DFT results

* Ni substituting for Al at the Σ3 (111)[1-10] symmetric tilt grain boundary in CsCl-type IrAl, substituting on the most open Al site, one solute atom per 0.62 nm²: DFT (r2SCAN) (remark: not checked against measurements) solute segregation energy, referenced to a substitutional site in bulk IrAl (negative values favour segregation) 0.68 eV